DFT results

HSE06 hybrid DFT run on monoclinic IrNi5 (010) in Cm, 7.6 Å thick layer (remark: doubtful) finished: work function = 4.24 eV
DFT (PBEsol) run on trigonal Zr3RhGa5 in P31m, neutral Zr vacancy (V_Zr), supercell of 27 atoms finished: near-Fermi-level density of states (DOS, window half-width ≈ 0.4 eV) = 0.365 states/eV per atom
AM05 run on tetragonal Mg4YPt2 in P4_2/mnm, neutral B interstitial defect (B_i), supercell of 28 atoms finished: near-Fermi-level density of states (DOS, window half-width ≈ 0.4 eV) = 0.497 states/eV per atom
SOGGA11 run on triclinic CaAu10Ag2 in P-1, neutral Ag vacancy (V_Ag), relative to the pure elements, supercell of 26 atoms (remark: doubtful: it includes the strain energy of another functional's geometry) finished: formation energy E_f = 0.70 eV
rev-vdW-DF2 run on A15 V3Sb in Pm-3n finished: near-Fermi-level density of states (DOS, window half-width ≈ 0.4 eV) = 0.890 states/eV per atom
r2SCAN+rVV10 run on RuBiSb in P21/c, (010) surface, 13.6 Å film finished: ionization energy = 4.64 eV
HSE06 hybrid DFT run on tetragonal SrLa4Se5 (110) in I4/mmm, 6.0 Å thick layer (remark: doubtful: it includes the strain energy of another functional's geometry) finished: specific surface energy = 0.45 J/m^2
PET-OMat-S (machine-learned potential) run on monoclinic HfPtSe2Te2 in Cm (remark: doubtful: it includes the strain energy of another functional's geometry) finished: formation enthalpy = -0.71 eV per atom
PBEsol+DMFT run on rhombohedral Sc2VAlO6 in R3 finished: largest local d moment surviving at long times in the paramagnet = 1.926 μ_B, largest instantaneous d-shell magnetic moment = 2.139 μ_B
r2SCAN+rVV10 run on Mg3ZrCu8 in P3m1, Fe substituting for Cu (site 1 of 4), 1 in 24 finished: near-Fermi-level density of states (DOS, window half-width ≈ 0.4 eV) = 0.433 states/eV per atom, spin polarization P close to the Fermi level = -5.22 %, net μ_spin per cell = 3.096 μ_B, largest local magnetic moment (spin contribution) = 2.964 μ_B
HSE06 hybrid DFT run on Cs3BP2 in C2/c, (110) surface, 19.8 Å film finished: theoretical smallest valence-to-conduction band gap at the same k-point = 1.840 eV
r2SCAN+D3(BJ)-ATM run on monoclinic BeSnPAs in Cc, substitutional B impurity at the Be site (B_Be), 1 out of 8 finished: ΔE_sub = 1.77 eV